DFT results

B2 hafnium nitride, (211) face / r2SCAN meta-GGA (remark: perhaps lowered by a distortion) / surface energy per unit area: 0.14 J/m2
Pt8CrO4(SO4)7 in P-4, (101) face, nonmagnetic calculation / r2SCAN meta-GGA (remark: may be polar) / surface energy per unit area: 0.85 J/m2
Sc2Ni3Si in P63/mmc, (0001) surface, no spin / r2SCAN meta-GGA / surface energy per unit area: 1.95 J/m2
Ba4Ti3TaO12 in P4/mmm, (001) face / r2SCAN meta-GGA / surface energy per unit area: 1.19 J/m2
HgReCl6 in R-3, (10-14) surface / r2SCAN+rVV10 / surface energy per unit area: 0.29 J/m2
Hf2Ni9Ge in P4/mmm, (112) face, nonmagnetic calculation / DFT (PBEsol) / surface energy per unit area: 2.43 J/m2
YCrRu in Imma, (101) face / r2SCAN meta-GGA / surface energy per unit area: 1.72 J/m2
Na2Mg3Pb2 in R-3m, (0001) face / r2SCAN meta-GGA / surface energy per unit area: 0.19 J/m2